{"formula": "Ti3Mo4C7", "sg": "R-3m", "xc": "r2SCAN meta-GGA", "Allen-Dynes logarithmic average frequency ωln calculated with the r2SCAN functional [meV]": 42.6, "r2SCAN product λ⟨ω²⟩ of EPC constant and mean square phonon frequency [meV²]": 622}
{"formula": "niobium(IV) carbide", "sg": "P6₃/mmc, no. 194", "xc": "r2SCAN meta-GGA", "Allen-Dynes logarithmic average frequency ωln calculated with the r2SCAN functional [meV]": 30.4, "λL (clean limit, r2SCAN) [nm]": 56, "intrinsic coherence length ξ0 from r²SCAN [nm]": 34, "spread of SC gap Δ(k) over the FS, r2SCAN [%]": 34, "r2SCAN product λ⟨ω²⟩ of EPC constant and mean square phonon frequency [meV²]": 1329}
{"formula": "InNb₂Ti₂", "sg": "P4/nmm, no. 129", "xc": "r2SCAN meta-GGA", "Allen-Dynes logarithmic average frequency ωln calculated with the r2SCAN functional [meV]": 14.2, "λL (clean limit, r2SCAN) [nm]": 59, "intrinsic coherence length ξ0 from r²SCAN [nm]": 36, "spread of SC gap Δ(k) over the FS, r2SCAN [%]": 60, "r2SCAN product λ⟨ω²⟩ of EPC constant and mean square phonon frequency [meV²]": 280}
{"formula": "Pt₆SnTi", "sg": "I4/mmm, no. 139", "xc": "r2SCAN meta-GGA", "Allen-Dynes logarithmic average frequency ωln calculated with the r2SCAN functional [meV]": 9.7, "λep⟨(ħω)²⟩ [meV²]": 30}
{"formula": "C₄MoSc₂V", "sg": "P6₃/mmc, no. 194", "xc": "r2SCAN meta-GGA", "Allen-Dynes logarithmic average frequency ωln calculated with the r2SCAN functional [meV]": 25.2, "λL (clean limit, r2SCAN) [nm]": 74, "intrinsic coherence length ξ0 from r²SCAN [nm]": 29, "spread of SC gap Δ(k) over the FS, r2SCAN [%]": 73, "r2SCAN product λ⟨ω²⟩ of EPC constant and mean square phonon frequency [meV²]": 1393}
{"formula": "Ge₂NdZn₂", "sg": "I4/mmm, no. 139", "xc": "r2SCAN meta-GGA", "Allen-Dynes logarithmic average frequency ωln calculated with the r2SCAN functional [meV]": 9.2, "λL (clean limit, r2SCAN) [nm]": 47, "intrinsic coherence length ξ0 from r²SCAN [nm]": 139, "spread of SC gap Δ(k) over the FS, r2SCAN [%]": 22, "r2SCAN product λ⟨ω²⟩ of EPC constant and mean square phonon frequency [meV²]": 137}
{"formula": "Ti7MoN8", "sg": "R3m", "xc": "r2SCAN meta-GGA", "Allen-Dynes logarithmic average frequency ωln calculated with the r2SCAN functional [meV]": 23.7, "λL (clean limit, r2SCAN) [nm]": 66, "intrinsic coherence length ξ0 from r²SCAN [nm]": 24, "spread of SC gap Δ(k) over the FS, r2SCAN [%]": 24, "r2SCAN product λ⟨ω²⟩ of EPC constant and mean square phonon frequency [meV²]": 1098}
{"formula": "yttrium monocarbide", "sg": "C2/m, no. 12", "xc": "r2SCAN meta-GGA", "Allen-Dynes logarithmic average frequency ωln calculated with the r2SCAN functional [meV]": 20.0, "λL (clean limit, r2SCAN) [nm]": 86, "intrinsic coherence length ξ0 from r²SCAN [nm]": 247, "spread of SC gap Δ(k) over the FS, r2SCAN [%]": 99, "r2SCAN product λ⟨ω²⟩ of EPC constant and mean square phonon frequency [meV²]": 880}
{"formula": "CrB-type scandium monosilicide", "xc": "r2SCAN meta-GGA", "Allen-Dynes logarithmic average frequency ωln calculated with the r2SCAN functional [meV]": 28.3, "r2SCAN product λ⟨ω²⟩ of EPC constant and mean square phonon frequency [meV²]": 242}
{"formula": "Y2NbRu2", "sg": "C2/c", "xc": "r2SCAN meta-GGA", "Allen-Dynes logarithmic average frequency ωln calculated with the r2SCAN functional [meV]": 13.2, "λL (clean limit, r2SCAN) [nm]": 97, "intrinsic coherence length ξ0 [nm]": 88, "spread of SC gap Δ(k) over the FS, r2SCAN [%]": 34, "r2SCAN product λ⟨ω²⟩ of EPC constant and mean square phonon frequency [meV²]": 139}
{"formula": "CsLaNi4P4", "sg": "P4/nmm", "xc": "r2SCAN meta-GGA", "Allen-Dynes logarithmic average frequency ωln calculated with the r2SCAN functional [meV]": 15.3, "λL (clean limit, r2SCAN) [nm]": 63, "intrinsic coherence length ξ0 from r²SCAN [nm]": 94, "spread of SC gap Δ(k) over the FS, r2SCAN [%]": 121, "r2SCAN product λ⟨ω²⟩ of EPC constant and mean square phonon frequency [meV²]": 291}
{"formula": "H₆Nb₂SnZr", "sg": "I4/mmm, no. 139", "xc": "r2SCAN meta-GGA", "Allen-Dynes logarithmic average frequency ωln calculated with the r2SCAN functional [meV]": 15.8, "λL (clean limit, r2SCAN) [nm]": 81, "intrinsic coherence length ξ0 from r²SCAN [nm]": 66, "spread of SC gap Δ(k) over the FS, r2SCAN [%]": 43, "r2SCAN product λ⟨ω²⟩ of EPC constant and mean square phonon frequency [meV²]": 1125, "Bc(0 K) [mT]": 47}
{"formula": "B₂N₂Ti₃", "sg": "R-3m, no. 166", "xc": "r2SCAN meta-GGA", "Allen-Dynes logarithmic average frequency ωln calculated with the r2SCAN functional [meV]": 39.2, "λL (clean limit, r2SCAN) [nm]": 46, "intrinsic coherence length ξ0 from r²SCAN [nm]": 3374, "r2SCAN product λ⟨ω²⟩ of EPC constant and mean square phonon frequency [meV²]": 764}
{"formula": "AcHg₂", "sg": "Imma, no. 74", "xc": "r2SCAN meta-GGA", "Allen-Dynes logarithmic average frequency ωln calculated with the r2SCAN functional [meV]": 4.5, "λL (clean limit, r2SCAN) [nm]": 78, "intrinsic coherence length ξ0 from r²SCAN [nm]": 71, "spread of SC gap Δ(k) over the FS, r2SCAN [%]": 58, "r2SCAN product λ⟨ω²⟩ of EPC constant and mean square phonon frequency [meV²]": 35}
{"formula": "La₂LiMg₃", "sg": "R-3m, no. 166", "xc": "r2SCAN meta-GGA", "Allen-Dynes logarithmic average frequency ωln calculated with the r2SCAN functional [meV]": 6.8, "λL (clean limit, r2SCAN) [nm]": 85, "intrinsic coherence length ξ0 from r²SCAN [nm]": 135, "spread of SC gap Δ(k) over the FS, r2SCAN [%]": 28, "λep⟨(ħω)²⟩ [meV²]": 87}
{"formula": "B₆MoTiV", "sg": "P6mm, no. 183", "xc": "r2SCAN meta-GGA", "Allen-Dynes logarithmic average frequency ωln calculated with the r2SCAN functional [meV]": 34.8, "λL (clean limit, r2SCAN) [nm]": 46, "intrinsic coherence length ξ0 from r²SCAN [nm]": 166, "spread of SC gap Δ(k) over the FS, r2SCAN [%]": 81, "r2SCAN product λ⟨ω²⟩ of EPC constant and mean square phonon frequency [meV²]": 1169}
{"formula": "Al₂Ge₄Mo₃", "sg": "C222, no. 21", "xc": "r2SCAN meta-GGA", "Allen-Dynes logarithmic average frequency ωln calculated with the r2SCAN functional [meV]": 22.6, "λL (clean limit, r2SCAN) [nm]": 96, "intrinsic coherence length ξ0 from r²SCAN [nm]": 408, "r2SCAN product λ⟨ω²⟩ of EPC constant and mean square phonon frequency [meV²]": 260}
{"formula": "Be₈CoGa", "sg": "R-3m, no. 166", "xc": "r2SCAN meta-GGA", "Allen-Dynes logarithmic average frequency ωln calculated with the r2SCAN functional [meV]": 37.9, "λL (clean limit, r2SCAN) [nm]": 63, "intrinsic coherence length ξ0 from r²SCAN [nm]": 334, "spread of SC gap Δ(k) over the FS, r2SCAN [%]": 51, "r2SCAN product λ⟨ω²⟩ of EPC constant and mean square phonon frequency [meV²]": 1024}
{"formula": "Zr6TaN8", "sg": "Fm-3m", "xc": "r2SCAN meta-GGA", "Allen-Dynes logarithmic average frequency ωln calculated with the r2SCAN functional [meV]": 30.9, "λL (clean limit, r2SCAN) [nm]": 50, "intrinsic coherence length ξ0 from r²SCAN [nm]": 57, "spread of SC gap Δ(k) over the FS, r2SCAN [%]": 30, "r2SCAN product λ⟨ω²⟩ of EPC constant and mean square phonon frequency [meV²]": 1203}
{"formula": "Be₂Ni₃Si₄", "sg": "Imm2, no. 44", "xc": "r2SCAN meta-GGA", "Allen-Dynes logarithmic average frequency ωln calculated with the r2SCAN functional [meV]": 22.0, "λL (clean limit, r2SCAN) [nm]": 37, "intrinsic coherence length ξ0 from r²SCAN [nm]": 124, "spread of SC gap Δ(k) over the FS, r2SCAN [%]": 34, "r2SCAN product λ⟨ω²⟩ of EPC constant and mean square phonon frequency [meV²]": 628, "pair-breaking current density in the absence of defects [MA/cm²]": 59}
{"formula": "CN₄NbTi₄", "sg": "I4/mmm, no. 139", "xc": "r2SCAN meta-GGA", "Allen-Dynes logarithmic average frequency ωln calculated with the r2SCAN functional [meV]": 30.8, "λL (clean limit, r2SCAN) [nm]": 38, "intrinsic coherence length ξ0 from r²SCAN [nm]": 32, "spread of SC gap Δ(k) over the FS, r2SCAN [%]": 31, "r2SCAN product λ⟨ω²⟩ of EPC constant and mean square phonon frequency [meV²]": 1340}
{"formula": "H₂Ni₃Se", "sg": "P4/nmm, no. 129", "xc": "r2SCAN meta-GGA", "Allen-Dynes logarithmic average frequency ωln calculated with the r2SCAN functional [meV]": 23.4, "λL (clean limit, r2SCAN) [nm]": 65, "intrinsic coherence length ξ0 from r²SCAN [nm]": 328, "r2SCAN product λ⟨ω²⟩ of EPC constant and mean square phonon frequency [meV²]": 967}
{"formula": "B₂CPmPt₂", "sg": "I4/mmm, no. 139", "xc": "r2SCAN meta-GGA", "Allen-Dynes logarithmic average frequency ωln calculated with the r2SCAN functional [meV]": 21.3, "λL (clean limit, r2SCAN) [nm]": 54, "intrinsic coherence length ξ0 from r²SCAN [nm]": 27, "spread of SC gap Δ(k) over the FS, r2SCAN [%]": 66, "r2SCAN product λ⟨ω²⟩ of EPC constant and mean square phonon frequency [meV²]": 1460}
{"formula": "Al₂Ca₃Si₆Sr", "sg": "P-3m1, no. 164", "xc": "r2SCAN meta-GGA", "Allen-Dynes logarithmic average frequency ωln calculated with the r2SCAN functional [meV]": 16.8, "λL (clean limit, r2SCAN) [nm]": 69, "intrinsic coherence length ξ0 from r²SCAN [nm]": 151, "spread of SC gap Δ(k) over the FS, r2SCAN [%]": 44, "r2SCAN product λ⟨ω²⟩ of EPC constant and mean square phonon frequency [meV²]": 330}
{"formula": "antifluorite dirhodium phosphide", "xc": "r2SCAN meta-GGA", "Allen-Dynes logarithmic average frequency ωln calculated with the r2SCAN functional [meV]": 20.0, "r2SCAN product λ⟨ω²⟩ of EPC constant and mean square phonon frequency [meV²]": 129}
{"formula": "GeNb₂", "sg": "Fddd, no. 70", "xc": "r2SCAN meta-GGA", "Allen-Dynes logarithmic average frequency ωln calculated with the r2SCAN functional [meV]": 14.5, "λL (clean limit, r2SCAN) [nm]": 79, "intrinsic coherence length ξ0 from r²SCAN [nm]": 40, "spread of SC gap Δ(k) over the FS, r2SCAN [%]": 36, "r2SCAN product λ⟨ω²⟩ of EPC constant and mean square phonon frequency [meV²]": 228}
{"formula": "Zr5SnTe2", "sg": "I4/mcm", "xc": "r2SCAN meta-GGA", "Allen-Dynes logarithmic average frequency ωln calculated with the r2SCAN functional [meV]": 10.4, "λL (clean limit, r2SCAN) [nm]": 101, "intrinsic coherence length ξ0 from r²SCAN [nm]": 19, "spread of SC gap Δ(k) over the FS, r2SCAN [%]": 35, "r2SCAN product λ⟨ω²⟩ of EPC constant and mean square phonon frequency [meV²]": 198, "Bc(0 K) [mT]": 125}
{"formula": "AlB2-type calcium diboride", "xc": "r2SCAN meta-GGA", "Allen-Dynes logarithmic average frequency ωln calculated with the r2SCAN functional [meV]": 35.8, "λL (clean limit, r2SCAN) [nm]": 63, "intrinsic coherence length ξ0 from r²SCAN [nm]": 10, "spread of SC gap Δ(k) over the FS, r2SCAN [%]": 247, "r2SCAN product λ⟨ω²⟩ of EPC constant and mean square phonon frequency [meV²]": 1980}
{"formula": "As₂LaRu₂", "sg": "I4/mmm, no. 139", "xc": "r2SCAN meta-GGA", "Allen-Dynes logarithmic average frequency ωln calculated with the r2SCAN functional [meV]": 5.4, "λL (clean limit, r2SCAN) [nm]": 73, "intrinsic coherence length ξ0 from r²SCAN [nm]": 40, "spread of SC gap Δ(k) over the FS, r2SCAN [%]": 80, "r2SCAN product λ⟨ω²⟩ of EPC constant and mean square phonon frequency [meV²]": 146}
{"formula": "CaCuNiP₂", "sg": "P4/nmm, no. 129", "xc": "r2SCAN meta-GGA", "Allen-Dynes logarithmic average frequency ωln calculated with the r2SCAN functional [meV]": 18.6, "r2SCAN product λ⟨ω²⟩ of EPC constant and mean square phonon frequency [meV²]": 158}
{"formula": "Ge₄MoZr", "sg": "P4/mmm, no. 123", "xc": "r2SCAN meta-GGA", "Allen-Dynes logarithmic average frequency ωln calculated with the r2SCAN functional [meV]": 14.2, "λL (clean limit, r2SCAN) [nm]": 52, "intrinsic coherence length ξ0 from r²SCAN [nm]": 386, "spread of SC gap Δ(k) over the FS, r2SCAN [%]": 144, "r2SCAN product λ⟨ω²⟩ of EPC constant and mean square phonon frequency [meV²]": 161}
{"formula": "CaN₂Ta", "sg": "R-3m, no. 166", "xc": "r2SCAN meta-GGA", "Allen-Dynes logarithmic average frequency ωln calculated with the r2SCAN functional [meV]": 18.0, "λL (clean limit, r2SCAN) [nm]": 55, "intrinsic coherence length ξ0 from r²SCAN [nm]": 22, "spread of SC gap Δ(k) over the FS, r2SCAN [%]": 26, "r2SCAN product λ⟨ω²⟩ of EPC constant and mean square phonon frequency [meV²]": 1296}